According to DFT-PBEsol, CdPdPtGe2 (I-4m2) has a DOS within ~0.2 eV of EF of 0.356 states/eV per atom.
At the DFT (LDA) level, Ge4SnS3Se2 (I4/mmm) (at 1 GPa) shows a cell volume per atom of 20.3 Å³ per atom.
According to DFT-r2SCAN, La2Mg5Zn3 (C2) has a formation enthalpy of -0.10 eV per atom.
At the DFT-r2SCAN level, MoPdGe2Si2 (R-3m) shows a cell volume per atom of 16.7 Å³ per atom.
According to DFT-r2SCAN, CsMnF6 (R-3m) (on the lattice of CsReF6) has a spin polarisation in the vicinity of the Fermi level of 100 % and a largest local magnetic moment (spin contribution) of 2.068 μ_B.
According to GFN1-xTB (tight binding), a two-dimensional structure of GaB3N2P2 (+2% uniaxial strain in its plane, at right angles to a shortest lattice vector, other dimensions held) has a strain energy Es of 3.801 meV atom⁻¹ and a uniaxial stress (tension positive) of 2.859 N/m.
At the DFT-PBEsol level, ZrTaC2 (P-3m1) shows a compression modulus of 287 GPa.
At the DFT-r2SCAN level, YTaO4 (P-4m2) (at 10 GPa) shows an a of 3.526 Å, a cell length c of 5.260 Å, a calculated density of 8.476 g/cc, an average distance from each atom to its closest neighbor of 2.094 Å, a shortest O nearest-neighbour distance of 2.021 Å and a longest O–neighbour distance in the first coordination sphere of 2.523 Å. Experimentally, YTaO4 (phase not stated) at ambient pressure has a density of 7.5 g/cm³ (Nb-activated phosphor).
According to HSE06+D3(BJ), C3H9In (P42/n) has a lowest Γ-point phonon frequency excluding acoustic modes (imaginary reported as negative) of -105.0 cm⁻¹.
According to SevenNet-l3i5 (machine-learned potential), Zr3IrPdIn3 (P-6) (remark: without LO-TO splitting) has a highest-frequency Γ mode without LO–TO splitting of 179 cm⁻¹.
According to DFT-r2SCAN, La2GaTe (Cmcm) has an a of 4.655 Å, a lattice constant b of 24.51 Å, a cell length c of 4.429 Å, a calculated density of 6.244 g/cc, an average distance from each atom to its closest neighbor of 3.117 Å and a minimum pair distance r_min around Ga sites of 2.803 Å.
At the rVV10 level, TaCoS5 (Cmcm) (remark: without LO-TO splitting) shows a highest-frequency Γ mode without LO–TO splitting of 353 cm⁻¹.
At the DD-PBE0 level, HfZrPtSe6 (Cm) shows a calculated VBM–CBM gap of 1.02 eV.
At the DFT-r2SCAN level, Yb3InC (Pm-3m) shows a formation enthalpy of -0.20 eV per atom.
According to DFT-r2SCAN, Au3Ag4Cu2Bi3 (P3m1) has a formation enthalpy of 0.23 eV per atom.
According to MACE-MPA-0 (machine-learned potential), SrS3 (P-421m) has a compression modulus of 31 GPa.
At the DFT-PBEsol level, U3ReO12 (Im-3m) (+0.75% biaxial strain in the (110) plane) shows a calculated density of 6.771 g/cc, an average distance from each atom to its closest neighbor of 1.968 Å, a shortest Re nearest-neighbour distance of 1.882 Å, a longest Re–neighbour distance in the first coordination sphere of 1.906 Å and a strain along the (110) plane normal of -0.771 %.
According to DFT (LDA), Fe2Rh3Ge (P-3m1) (on the lattice of Fe2Co3Ge) has a total magnetic moment per atom of 0.89 Bohr magnetons per atom.
At the MACE-MPA-0 (machine-learned potential) level, Rh21B6Sn2 (Fm-3m) shows a longitudinal wave velocity of the polycrystalline aggregate of 5.570 km s⁻¹, a polycrystalline shear wave velocity of 2.555 km s⁻¹ and a θD from elastic constants of 366.8 K.
According to PET-OMAD-S (machine-learned potential), HfZr7 (Immm) (+1.2% biaxial strain in the (100) plane) has a strain energy Es of 3.376 meV atom⁻¹ and a ⟨σ∥⟩ (tension positive) of 1.992 GPa.
According to DFT-PBEsol, Fe4Co8In3Ga (Pm-3m) has a DOS within ~0.4 eV of EF of 0.600 states/eV per atom, a spin polarisation in the vicinity of the Fermi level of -25.20 % and a largest local magnetic moment (spin contribution) of 2.891 μ_B.
At the DFT-HSE06 level, YScZnIn (P-43m) shows a DOS within ~0.4 eV of EF of 0.484 states/eV per atom.
According to TASK, SmCr2Si2 (I4/mmm) has a DOS within ~0.2 eV of EF of 1.183 states/eV per atom and a largest local magnetic moment (spin contribution) of 5.202 μ_B.
At the PET-OMAD-S (machine-learned potential) level, Nb3Ru (Cmcm) (+1% biaxial strain in the (001) plane) shows a cell volume per atom of 16.5 Å³ per atom.
According to DFT-HSE06, Cu2HgGeSe3Te (Cm) (remark: doubtful) has a calculated minimum direct band gap of 0.451 eV.
According to HSE06+D3, AlSbSe (P21/m) has a calculated minimum direct band gap of 2.286 eV.
At the DFT-HSE06 level, Ge5S2SeTe2 (R-3m) shows a calculated minimum direct band gap of 0.474 eV.
At the DFT-HSE06 level, Ba3PbO5 (P-43m) shows a calculated VBM–CBM gap of 1.89 eV.
According to DFT-PBEsol, TaCo8 (I4/mmm) has a total magnetic moment per atom of 1.08 Bohr magnetons per atom.
According to PBEsol+D3(BJ), Cu2ZnGeS4 (Ama2) has a DOS within ~0.4 eV of EF of 0.319 states/eV per atom.
According to LMBJ, BeZn2SeTe2 (P3m1) has a me* of 0.22 m₀.
At the PET-MAD-S 1.6 (machine-learned potential) level, La12Zn3Al (P4/mmm) shows a lowest Γ-point phonon frequency excluding acoustic modes (imaginary reported as negative) of -60.22 cm⁻¹.